Within HSEsol, a neutral missing Ti atom (site 3 of 3) in NbTi3O8 (Pmm2) (24 atoms/cell) is found to have an electronic density of states near the Fermi level (within about 0.4 eV) of 0.111 states/eV per atom.
The (110) face of CoNi5 (P4/mmm) (film 6.9 angstroms in thickness) was studied in HSE06 (remark: doubtful: it includes the strain energy of another functional's geometry), where its surface formation energy equals 1.4 J/m2.
Within PET-OMAD-S (machine-learned potential), Ir4PbGe3 (Pm) is found to have a compression modulus of 151 GPa.
Within r²SCAN+SOC, YScAu2Ga2 (P-3m1) is found to have a formation energy per atom of -0.9 eV atom⁻¹.
Pt on the Ni site in NbNi3Se4 (P-43m) (1 in every 12 substituted) was studied in r²SCAN+rVV10 (remark: doubtful: the moment doesn't fit the electron count, so bands are partly filled on this k-mesh), where its net magnetic moment of the simulation cell (spin only) equals 11.7 μB and its highest spin magnetic moment among all atomic sites equals 0.806 μB.
Within r2SCAN, Mn on the Nb site (12-fold site) in Nb3B2 (P4/mbm) (8.33% Mn substitution) is found to have a unit cell dimension a of 6.133 Å, a c-axis lattice parameter of 3.279 Å, a ⟨dNN⟩ (dopant site, 12-fold coordination) of 2.662 Å and a relative change in volume per atom of -2.795 %.
Nb8MnReMo2 (C2/m) was studied in r2SCAN, where its density equals 9.771 g/cm^3, its mean nearest-neighbour distance equals 2.735 Å, its unit cell dimension a equals 9.041 Å, its unit cell dimension b equals 9.040 Å, its c-axis lattice parameter equals 5.387 Å and its cell angle beta (conventional cell) equals 114.8 deg.
The (100) face of HfZrAs2S2 (Imm2) (film 3.6 angstroms in thickness) was studied in optB88-vdW, where its ionization energy equals 4.2 eV.
Within r2SCAN, Co on the Fe site (next to 4 Fe and 8 Ni) in MnFe6PtNi2 (P4mm) (16.7% Co substitution) is found to have an electronic density of states near the Fermi level (within about 0.4 eV) of 0.785 states/eV per atom, a spin polarisation of the electronic states near the Fermi level of -60.93 %, a net magnetic moment of the simulation cell (spin only) of 21.83 μB and a highest spin magnetic moment among all atomic sites of 3.597 μB.
Within optPBE-vdW, Bi on the Ti site in Ti3Cu3O (Fd-3m) (1 in every 12 substituted) is found to have an electronic density of states near the Fermi level (within about 0.4 eV) of 0.843 states/eV per atom.
Within r2SCAN, the (110) face of zirconium orthogermanate (I4_1/amd) (film 7.1 angstroms in thickness) is found to have a calculated VBM–CBM gap of 4.1 eV.
N on the O site (next to 1 Ga and 1 Si) in Ca3Ga3Si2TaO14 (P321) (1 in every 28 substituted) was studied in r²SCAN+D3(BJ), where its energy of substitution equals 5.2 eV.
The (11-20) face of CuInO3 (R3m) (film 8.5 angstroms in thickness) was studied in r2SCAN, where its mean nearest-neighbour distance equals 1.895 Å, its slab thickness d between the centres of the outermost atoms equals 6.974 Å and its shortest interatomic contact equals 1.802 Å.
Within HSE06, the (100) face of TiIrAl2 (I-4m2) (film 9.7 angstroms in thickness) (remark: doubtful: it includes the strain energy of another functional's geometry) is found to have a surface formation energy of 2.0 J/m2.
Within PBEsol, the (100) face of Ca2PtO4 (Pbam) (film 14.3 angstroms in thickness) is found to have a surface formation energy of 1.9 J/m2.
Within r²SCAN+rVV10+SOC, Mo on the vanadium site in NbVCu2Ge4 (P4mm) (1 in every 4 substituted) (remark: doubtful: it includes the strain energy of another functional's geometry) is found to have an energy of substitution of 0.4 eV.
A neutral Ne interstitial in Hf3N (P6_322) (24 atoms/cell) was studied in PBEsol (remark: doubtful: the average over energy may be far from the value at the Fermi level itself, and can even change the other way), where its electronic density of states near the Fermi level (within about 0.4 eV) equals 0.501 states/eV per atom.
Within PBEsol, W on the Mn site in MnGa4 (R-3m) (1 in every 6 substituted) is found to have a unit cell dimension a of 7.875 Å, a c-axis lattice parameter of 4.822 Å, a ⟨dNN⟩ (dopant site, 8-fold coordination) of 2.486 Å and a relative change in volume per atom of 2.837 %.
The (110) face of BaCaZn (I4mm) (film 13.6 angstroms in thickness) was studied in r²SCAN+SOC, where its electronic density of states near the Fermi level (within about 0.2 eV) equals 0.927 states/eV per atom.
Within r²SCAN+D3(BJ), Bi on the Hf site in HfAt4 (P-1) (1 in every 6 substituted) is found to have a unit cell dimension a of 7.384 Å, a unit cell dimension b of 8.169 Å, a c-axis lattice parameter of 8.134 Å, a ⟨dNN⟩ (dopant site, 6-fold coordination) of 3.177 Å and a relative change in volume per atom of 0.541 %.
Within optB88-vdW, W on the Ni site in β-nickel monoaluminide (1 in every 16 substituted) is found to have an electronic density of states near the Fermi level (within about 0.4 eV) of 0.468 states/eV per atom.
Within MACE-MPA-0 (machine-learned potential), a neutral In interstitial in Au9AgIn2 (P4/mmm) (24-atom cell, from the pure elements) is found to have a defect formation energy of 3.1 eV.
Within OFR2, HfBi2Sb (Cmc2_1) (remark: doubtful: it includes the strain energy of another functional's geometry) is found to have a ΔE_mix vs. Cmcm HfBi3 and Cmcm HfSb3 of -2.114 meV per atom.
Within r²SCAN0, a neutral Pt-on-Ni antisite (site 1 of 3) in PtNi3O6 (R3) (40-atom cell) is found to have a calculated largest energy gap near the Fermi level of 1.960 eV, a calculated gap between the highest occupied and lowest unoccupied levels of 1.960 eV, a net magnetic moment of the simulation cell (spin only) of 0.000 μB and a highest spin magnetic moment among all atomic sites of 1.768 μB.